Simulation summary

According to strained cells' stresses (r²SCAN), orthorhombic BaTaNbSe4 in #57 (temperature: 600, bands: hse06, carriers: holes, doping: 19) has a longitudinal modulus, as AMSET was given it of 113 GPa.
At the r2SCAN meta-GGA level, the (011) surface of patrónite (VS4) shows an ionization potential of 5.32 eV.
According to r2SCAN meta-GGA, monoclinic Te5Se in #15 has a volume of 38.0 Å³/atom.
According to r²SCAN, from the optical spectrum, Ca4IrIn in C2/c has a plasma energy of the free electrons of 2.28 eV.
At the HSE06 hybrid DFT level, tetragonal Ca3PbS4 in #139 (carriers: both) shows a least vertical distance from the holes' band to the next, near its edge, in HSE06 of 1.86 eV.
At the HSE06 hybrid DFT level, rhombohedral PbBiAsF2 in #160 (remark: without spin-orbit coupling) shows a theoretical band gap of 0.16 eV.
According to r²SCAN+rVV10, the (100) surface of monoclinic Rb2SnTe4 in #14 has a surface energy of 0.22 J/m2.
At the phonons alone in r²SCAN, at 300 K level, rhombohedral ScMg9N2 in #160 shows a mean free path of electrons at 300 K in r2SCAN of 17.4 nm.